DFT results

At the optB88-vdW level, the (110) facet of YScRuAg intermetallic (space group P4mm, tetragonal) (11.7 Å slab) (remark: doubtful: it includes the strain energy of another functional's geometry) shows a surface energy of 1.51 J/m2.